Calculated properties

| compound | symmetry | case | functional | remark | A_iso(²⁹Si) [MHz] | axial component b of the ²⁹Si hyperfine tensor (A∥ = a + 2b) [MHz] |
|---|---|---|---|---|---|---|
| diamond cubic elemental silicon | Fd-3m, No. 227 | C_Si-Cᵢ, charge -1, spin 1/2, about C2v symmetry, nucleus: Si with 4 Si at 2.34 to 2.36 Å, 3.43 Å from the atom with the most spin, mean of 4 alike | DFT-HSE06 | the isotropic part lacks core polarization | -32.6 | -3.14 |